DFT results

At the r2SCAN, for its lowest face level, antiferroelectric CNNa shows an E_surf of 0.15 J m-2 and an ionisation energy (IE) for this crystal face of 7.06 eV.